Relaxed structures from a DFT study of the reaction SiH2CH3* → SiH2* + CH3* (decomposition of an adsorbed fragment; the group's CH3 moves to a surface Si atom that is two bonds from its site, and its Si atom bonds to a surface Ge atom that is two bonds from its site) at the two atoms of one dimer (Si-SiH2CH3 and Si-H) on otherwise clean Si0.5Ge0.5(001)-2×1, strained to the lattice of Si (−2.0%)

They can include metastable forms and reference structures, such as a clean host or a free molecule. Learned potentials proposed many of the starting structures, and made any amorphous part.

A slab (CGe55H38Si58), relaxed in r2SCAN+rVV10 with the first 64 atoms held:
152
Lattice="15.3748 0 0 0 15.3748 0 0 0 27.5" pbc="T T F"
H 1.922 0.803 6.033
H 5.766 0.766 6
H 9.609 0.803 6.033
H 13.453 0.766 6
H 1.922 3.04 6.033
H 9.609 3.04 6.033
H 5.766 3.078 6
H 13.453 3.078 6
H 1.922 4.647 6.033
H 5.766 4.647 6.033
H 9.609 4.61 6
H 13.453 4.61 6
H 1.922 6.884 6.033
H 5.766 6.884 6.033
H 9.609 6.921 6
H 13.453 6.921 6
H 1.922 8.453 6
H 5.766 8.453 6
H 9.609 8.453 6
H 13.453 8.491 6.033
H 13.453 10.728 6.033
H 1.922 10.765 6
H 5.766 10.765 6
H 9.609 10.765 6
H 1.922 12.335 6.033
H 5.766 12.335 6.033
H 9.609 12.297 6
H 13.453 12.335 6.033
H 1.922 14.571 6.033
H 5.766 14.571 6.033
H 9.609 14.609 6
H 13.453 14.571 6.033
Si 1.922 1.922 7.018
Ge 5.766 1.922 7.018
Si 9.609 1.922 7.018
Ge 13.453 1.922 7.018
Si 1.922 5.766 7.018
Si 5.766 5.766 7.018
Ge 9.609 5.766 7.018
Ge 13.453 5.766 7.018
Ge 1.922 9.609 7.018
Ge 5.766 9.609 7.018
Ge 9.609 9.609 7.018
Si 13.453 9.609 7.018
Si 1.922 13.453 7.018
Si 5.766 13.453 7.018
Ge 9.609 13.453 7.018
Si 13.453 13.453 7.018
Si 0 1.922 8.424
Ge 3.844 1.922 8.424
Si 7.687 1.922 8.424
Ge 11.531 1.922 8.424
Ge 0 5.766 8.424
Si 3.844 5.766 8.424
Ge 7.687 5.766 8.424
Ge 11.531 5.766 8.424
Ge 0 9.609 8.424
Si 3.844 9.609 8.424
Si 7.687 9.609 8.424
Si 11.531 9.609 8.424
Ge 0 13.453 8.424
Ge 3.844 13.453 8.424
Si 7.687 13.453 8.424
Si 11.531 13.453 8.424
Si 15.323 0.03 9.809
Ge 7.653 3.819 9.842
Si 3.888 3.873 9.794
Ge 3.838 7.68 9.814
Ge 7.667 7.71 9.842
Ge 11.568 7.706 9.822
Si 15.369 7.682 9.809
Ge 3.863 11.508 9.82
Si 7.689 11.533 9.765
Si 11.572 11.546 9.76
Si 15.367 11.538 9.813
Si 7.688 15.367 9.811
Si 11.558 3.847 9.856
Ge 15.305 3.816 9.856
Ge 11.542 15.338 9.877
Ge 3.844 15.373 9.881
Si 9.637 11.56 11.046
Si 1.851 0.033 11.147
Ge 1.965 3.814 11.142
Si 9.63 7.646 11.134
Si 1.882 7.71 11.139
Si 1.903 11.511 11.119
Ge 9.61 3.815 11.218
Si 9.57 15.354 11.219
Ge 5.807 0.006 11.333
Si 13.476 0.032 11.298
Si 13.408 3.828 11.328
Ge 5.733 3.859 11.336
Ge 5.737 7.654 11.334
Ge 13.505 7.686 11.287
Ge 5.812 11.531 11.267
Ge 13.464 11.567 11.266
Si 9.667 9.623 12.293
Si 1.914 1.897 12.527
Ge 1.907 5.787 12.54
Si 1.925 9.624 12.461
Ge 1.892 13.447 12.49
Si 9.545 13.373 12.531
Si 9.592 1.872 12.584
Ge 9.561 5.803 12.61
Si 13.397 1.926 12.718
Ge 5.73 9.612 12.746
Si 13.558 9.629 12.669
Si 13.501 13.503 12.702
Ge 5.733 1.928 12.829
Ge 13.453 5.754 12.795
Ge 5.754 13.429 12.807
Ge 5.806 5.768 12.88
Si 7.888 9.618 13.742
Ge 11.513 9.52 13.858
Ge 0.024 1.883 14.031
Si 0.123 9.548 13.99
Si 3.69 9.693 14.03
Ge 11.487 13.664 14.022
Ge 11.419 1.943 14.085
Si 3.686 2.004 14.08
Si 0.075 5.925 14.12
Si 3.718 13.277 14.08
Si 7.762 13.373 14.131
Si 0.041 13.592 14.079
Ge 7.764 2.093 14.193
Ge 3.762 5.629 14.213
Ge 11.42 5.756 14.154
Ge 7.804 5.743 14.321
Si 0.941 3.905 14.844
Si 2.802 7.686 14.812
Ge 10.724 11.547 14.832
Si 0.942 11.579 14.768
Si 8.681 0.028 14.861
Ge 2.85 15.322 14.884
Si 10.793 7.767 15.279
Si 8.409 7.935 15.28
Si 8.351 11.355 15.25
Si 10.813 3.836 15.418
Si 0.574 7.775 15.522
Ge 0.47 0.022 15.689
Ge 10.963 0.052 15.666
Ge 3.197 3.747 15.75
Ge 3.212 11.479 15.654
Ge 8.343 3.854 15.881
H 11.384 7.951 16.638
Si 7.697 9.642 16.802
H 6.205 9.694 16.789
H 12.838 3.788 16.883
C 11.759 3.783 17.052
H 11.503 2.88 17.61
H 11.503 4.646 17.671
H 8.152 9.706 18.22

A slab (CGe55H38Si58), relaxed in r2SCAN+rVV10 with the first 64 atoms held:
152
Lattice="15.3748 0 0 0 15.3748 0 0 0 27.5" pbc="T T F"
H 1.922 0.803 6.033
H 5.766 0.766 6
H 9.609 0.803 6.033
H 13.453 0.766 6
H 1.922 3.04 6.033
H 9.609 3.04 6.033
H 5.766 3.078 6
H 13.453 3.078 6
H 1.922 4.647 6.033
H 5.766 4.647 6.033
H 9.609 4.61 6
H 13.453 4.61 6
H 1.922 6.884 6.033
H 5.766 6.884 6.033
H 9.609 6.921 6
H 13.453 6.921 6
H 1.922 8.453 6
H 5.766 8.453 6
H 9.609 8.453 6
H 13.453 8.491 6.033
H 13.453 10.728 6.033
H 1.922 10.765 6
H 5.766 10.765 6
H 9.609 10.765 6
H 1.922 12.335 6.033
H 5.766 12.335 6.033
H 9.609 12.297 6
H 13.453 12.335 6.033
H 1.922 14.571 6.033
H 5.766 14.571 6.033
H 9.609 14.609 6
H 13.453 14.571 6.033
Si 1.922 1.922 7.018
Ge 5.766 1.922 7.018
Si 9.609 1.922 7.018
Ge 13.453 1.922 7.018
Si 1.922 5.766 7.018
Si 5.766 5.766 7.018
Ge 9.609 5.766 7.018
Ge 13.453 5.766 7.018
Ge 1.922 9.609 7.018
Ge 5.766 9.609 7.018
Ge 9.609 9.609 7.018
Si 13.453 9.609 7.018
Si 1.922 13.453 7.018
Si 5.766 13.453 7.018
Ge 9.609 13.453 7.018
Si 13.453 13.453 7.018
Si 0 1.922 8.424
Ge 3.844 1.922 8.424
Si 7.687 1.922 8.424
Ge 11.531 1.922 8.424
Ge 0 5.766 8.424
Si 3.844 5.766 8.424
Ge 7.687 5.766 8.424
Ge 11.531 5.766 8.424
Ge 0 9.609 8.424
Si 3.844 9.609 8.424
Si 7.687 9.609 8.424
Si 11.531 9.609 8.424
Ge 0 13.453 8.424
Ge 3.844 13.453 8.424
Si 7.687 13.453 8.424
Si 11.531 13.453 8.424
Si 15.318 0.027 9.811
Ge 7.66 3.82 9.838
Si 3.887 3.871 9.792
Si 11.57 3.851 9.849
Ge 3.833 7.681 9.812
Ge 7.674 7.709 9.844
Ge 11.567 7.704 9.825
Si 15.365 7.684 9.813
Ge 3.869 11.508 9.825
Si 7.697 11.532 9.769
Si 11.571 11.547 9.766
Si 15.363 11.537 9.819
Si 7.68 15.373 9.799
Ge 15.31 3.815 9.85
Ge 11.537 15.337 9.876
Ge 3.836 15.369 9.88
Si 1.845 0.025 11.149
Ge 1.965 3.811 11.141
Si 1.881 7.712 11.141
Si 9.631 7.682 11.145
Si 1.905 11.509 11.119
Si 9.638 11.571 11.058
Ge 9.623 3.83 11.207
Si 9.552 15.342 11.2
Si 13.472 0.009 11.3
Si 13.417 3.828 11.324
Ge 5.74 3.852 11.327
Ge 5.736 7.677 11.325
Ge 13.501 7.707 11.295
Ge 5.822 11.529 11.274
Ge 13.463 11.565 11.28
Ge 5.803 15.356 11.324
Si 9.709 9.644 12.323
Si 1.918 1.895 12.523
Si 9.622 1.88 12.537
Ge 1.907 5.783 12.536
Si 1.93 9.625 12.465
Ge 1.892 13.442 12.498
Si 9.567 13.398 12.53
Ge 9.587 5.81 12.601
Si 13.418 1.915 12.697
Si 13.532 9.634 12.703
Si 13.469 13.496 12.73
Ge 5.705 1.91 12.803
Ge 5.76 5.774 12.848
Ge 13.474 5.761 12.781
Ge 5.754 9.614 12.764
Ge 5.78 13.421 12.827
Si 7.922 9.623 13.748
Ge 11.495 9.602 13.921
Ge 0.031 1.878 14.031
Si 0.124 9.557 13.988
Si 3.702 9.698 14.033
Ge 11.435 13.547 14.03
Ge 7.772 1.927 14.108
Ge 11.444 1.874 14.06
Si 3.68 1.993 14.083
Ge 11.45 5.791 14.146
Si 0.082 5.93 14.123
Si 3.729 13.268 14.082
Si 0.031 13.586 14.081
Ge 3.747 5.631 14.217
Si 7.795 13.312 14.158
Ge 7.76 5.866 14.262
Si 0.94 3.904 14.841
Si 2.803 7.698 14.814
Si 0.946 11.582 14.777
Ge 2.85 15.306 14.887
Si 8.78 15.301 14.899
Si 10.829 7.787 15.29
Si 8.44 7.961 15.312
Si 8.434 11.316 15.278
Ge 10.874 11.515 15.27
Ge 8.505 3.845 15.446
Si 10.958 3.813 15.358
Si 0.577 7.784 15.521
Ge 0.471 0.016 15.688
Ge 3.219 11.478 15.662
Ge 11.056 15.372 15.678
Ge 3.197 3.742 15.751
H 11.404 7.909 16.662
H 6.122 9.643 16.674
Si 7.611 9.658 16.792
H 12.815 3.772 16.999
C 11.725 3.759 17.074
H 11.43 2.847 17.596
H 11.411 4.62 17.667
H 7.964 9.677 18.24
